First-principles data

1. CdMgZn2O4 (Amm2): LDA (remark: doubtful: it includes the strain energy of another functional's geometry) energy of mixing from CdZn3O4 and CdMg3O4 in the Amm2 structure -3.458 meV/atom